Ga2SeS2 (space group Cc) by r2SCAN + SOC => spin splitting ΔEVB 6 meV, valence-band spin-splitting coefficient α 0.15 eV Å, SOC-induced conduction-band spin splitting 0.00 meV, SOC-induced spin-splitting parameter α (conduction band) 0.13 eV Å
W2Rh3Pt3 (space group Pm) by r²SCAN => stiffness matrix element C44 83.4 GPa, stiffness matrix element C55 134 GPa, stiffness matrix element C66 74.9 GPa, stiffness matrix element C15 1.2 GPa, stiffness matrix element C25 0.5 GPa, stiffness matrix element C35 1.2 GPa
Ba3In4Sn2 (space group C2/m) by r²SCAN => heat of formation -0.67 eV per atom
EuCd(OH)2Cl2 (space group P3m1) by r²SCAN => plasma energy ħω_p 0.90 eV, r.m.s. Fermi speed 1.20 ×10⁵ m/s, ρ0 × λ 143 ×10⁻¹⁶ Ω m², ħω_p,min 0.25 eV, largest principal plasma frequency 1.09 eV, product of bulk resistivity and mean free path (ρ0λ) along the optimal axis 97.4 ×10⁻¹⁶ Ω m²
DyRu2Ge2 (space group I4/mmm) by r²SCAN => per-atom electron population of the occupied Dy(5d) states 1.9, occupied Dy 5d band centre relative to EF -2.68 eV, per-atom electron population of the occupied Ru(4d) states 7.5, occupied Ru 4d band centre relative to EF -2.25 eV, per-atom electron population of the occupied Ge(4s) states 1.3, occupied Ge 4s band centre relative to EF -9.35 eV
Sc2Pt4ZnSi3 (space group P-4m2) by r²SCAN => per-atom electron population of the occupied Si(3p) states 3.1, occupied Si 3p band centre relative to EF -4.43 eV
BaCaO2 (space group Pnma) by HSE => theoretical bandgap 4.27 eV
Pd5AgAu4 (space group P4/mmm) by r²SCAN => shortest Pd–Ag distance 2.83 Å, shortest Pd–Au distance 2.83 Å
CaNb2Ru3 (space group P4/mmm) by r²SCAN => per-atom electron population of the occupied Nb(4d) states 4.0, occupied Nb 4d band centre relative to EF -3.47 eV, per-atom electron population of the occupied Ru(4d) states 7.4, occupied Ru 4d band centre relative to EF -2.85 eV
La8GeBi3Te4 (space group R-3m) by r2SCAN+rVV10 => cell volume per atom 34.5 Å^3/atom
Sr2Ni4InAs3 (space group P-4m2) by r²SCAN => absorption cross section per unit volume of a small sphere in water from 400 to 700 nm 27 μm²/μm³, absorption cross section per unit volume of a small sphere in water from 700 to 1350 nm 7.8 μm²/μm³
RbKNaBP2 (space group C2/m) by r2SCAN+rVV10 shifted to the HSE06 gap => threshold energy for direct absorption of 1 per micrometer 2.88 eV, theoretical absorption threshold measured from the band-gap energy 0.29 eV, threshold energy for direct absorption of 10 per micrometer 3.08 eV, direct optical absorption coefficient α at λ = 589 nm 0.00 per μm, ideal solar cell efficiency for a 0.5 μm thick absorber with direct absorption only 5.8 %
MgPdGa (space group Pnma) by r²SCAN => unscreened plasma energy of the conduction electrons 5.38 eV, minimum unscreened plasma energy over polarizations 4.21 eV, lowest-energy plasmon 14.58 eV, quasi-static Q_LSPR (−ε1/ε2) at 633 nm 0.73, αs (opaque sample) 32 %, visible light transmission (VLT) through a 10 nm film 31 %
Zr3Nb2Ge3 (space group P6_3/mcm) by r²SCAN => per-atom electron population of the occupied Ge(4p) states 3.0, occupied Ge 4p band centre relative to EF -3.29 eV
BaAgF6 (space group P-1) by r²SCAN => shortest Ag–F distance 1.93 Å, shortest Ba–F distance 2.73 Å
LaIr2Ge (space group I41/amd) by r²SCAN => theoretical E_gap with SO coupling 0.00 eV